Within PBEsol, a Pt-on-Cd substitution in stannite CCdTS (1 out of 4) is found to have an energy of substitution of 1.68 eV.
A Sb-on-Si substitution in wurtz-stannite Ag₂CdSiS₄ (1 out of 4) was studied in PBEsol+D3 (remark: doubtful: it includes the strain energy of another functional's geometry), where its energy of substitution equals 2.78 eV.
Within r2SCAN, Si substituting for As in MgNi2AsO6 in R3 (1 in 4) is found to have an energy of substitution of -3.87 eV.
Within HSE06, an As-on-Fe substitution in iron distannide in Fmmm (1 out of 12) is found to have an energy of substitution of 1.39 eV.
A Sc-on-Ca substitution in CaCu₃S₃ in R-3 (1 out of 8) was studied in PBEsol, where its energy of substitution equals -0.44 eV.
A Se-on-S substitution (site 1 of 3) in hexagonal gallium sesquisulfide (1 out of 18) was studied in PBEsol, where its energy of substitution equals 0.27 eV.
A Sb-on-Ge substitution in BaAuGe in P2₁3 (1 out of 8) was studied in PBEsol, where its energy of substitution equals -0.24 eV.
An O-on-F substitution (2-fold site) in NaAgTl₂F₆ in R3 (1 out of 18) was studied in SevenNet-l3i5+D3(BJ) (machine-learned potential), where its energy of substitution equals 2.46 eV.
A C-on-O substitution (3-fold site) in strontium stannate in Imma (1 out of 18) was studied in PBEsol, where its energy of substitution equals 7.89 eV.
Within AM05, a Zn-on-In substitution (site 2 of 3) in PtIn₅ in Fmmm (1 out of 20) (remark: doubtful: it includes the strain energy of another functional's geometry) is found to have an energy of substitution of 0.19 eV.
Within HSE06, a Ru-on-Pt substitution in L12-ordered Fe₃Pt (1 out of 8) (remark: doubtful: the cells may be in different spin or electronic states, so their differences needn't come from the stated change) is found to have an energy of substitution of 0.46 eV.
A Zn-on-Cd substitution in CdB₂GeO₆ in R-3 (1 out of 4) was studied in LAK (remark: doubtful: it includes the strain energy of another functional's geometry), where its energy of substitution equals 0.16 eV.
Pb substituting for Ga in Co7Ga in Fm-3m (1 in 4) was studied in MS-PBEl (remark: doubtful: it includes the strain energy of another functional's geometry), where its energy of substitution equals 2.64 eV.
Within PBEsol, an Al-on-Zn substitution in ZrAgZn₂ in Fm-3m (1 out of 16) is found to have an energy of substitution of 0.07 eV.
Within PBEsol, a P-on-Te substitution (site 3 of 4) in CdHg₅S₂Te₄ in P3m1 (1 out of 12) is found to have an energy of substitution of 0.76 eV.
A Cl-on-Te substitution in Ge₇S₂Se₄Te in R3m (1 out of 4) was studied in HSE06, where its energy of substitution equals 0.19 eV.
An Au-on-Ti substitution in ramsdellite-type titania (1 out of 8) was studied in PBEsol, where its energy of substitution equals 10.45 eV.
A Ta-on-vanadium substitution (site 2 of 2) in ordered MoVS₁.₅Se₂.₅ in Pm (1 out of 4) was studied in HSE06+D3(BJ) (remark: doubtful: it includes the strain energy of another functional's geometry), where its energy of substitution equals -0.50 eV.
A La-on-Sr substitution (15-fold site) in Sr₃Ir₂Ga₄ in C2/m (1 out of 12) was studied in PET-OMat-S (machine-learned potential), where its energy of substitution equals -0.64 eV.
An Ag-on-Mg substitution in MgScPt in P31m (1 out of 9) was studied in PBEsol, where its energy of substitution equals 0.41 eV.
A Cu-on-Ir substitution in Hf₂MnIr in Fm-3m (1 out of 8) was studied in r2SCAN (remark: doubtful: it includes the strain energy of another functional's geometry), where its energy of substitution equals 2.40 eV.
A Ba-on-La substitution in La₂Zn₃GaGe₄ in C222 (1 out of 6) was studied in MACE-MPA-0 (machine-learned potential), where its energy of substitution equals 0.34 eV.
Within r2SCAN+D3(BJ), S substituting for N in SrNbNO2 in Ima2 (1 in 6) is found to have an energy of substitution of 0.66 eV.
A Sn-on-Al substitution (site 2 of 3) in La₂Au₃AgAl₄ in C222 (1 out of 12) was studied in r2SCAN, where its energy of substitution equals 0.38 eV.
A Te-on-Se substitution in W₃VS₇Se in P3m1 (1 out of 4) was studied in r2SCAN+D3(BJ), where its energy of substitution equals 1.07 eV.
A Tl-on-In substitution (next to 8 In, 2 La and 2 Y) in LaYIn₆ in P4/mmm (1 out of 24) was studied in PBEsol, where its energy of substitution equals 0.22 eV.
A Se-on-P substitution in Hf₂NiP in P-1 (1 out of 8) was studied in r2SCAN, where its energy of substitution equals 0.92 eV.
Within r2SCAN+SOC, a Pb-on-As substitution in ordered LaIr₂As₀.₅P₁.₅ in P-4m2 (1 out of 4) (remark: doubtful: it includes the strain energy of another functional's geometry) is found to have an energy of substitution of 2.97 eV.
Within r2SCAN+SOC, a Ge-on-Al substitution (next to 6 Al and 8 Ni) in PtNi₂CuAl₄ in P4mm (1 out of 16) is found to have an energy of substitution of 1.26 eV.
Within r2SCAN, Cl substituting for O in Zr3Al2O in P4132 (1 in 4) (remark: doubtful) is found to have an energy of substitution of 4.10 eV.
Within PBEsol, a Se-on-As substitution (site 2 of 3) in Ga₄Al₂PAs₅ in R3 (1 out of 20) is found to have an energy of substitution of 0.29 eV.
A Zn-on-Mg substitution in MgRh₃B in C2 (1 out of 6) was studied in PET-OMAD-S (machine-learned potential), where its energy of substitution equals 0.59 eV.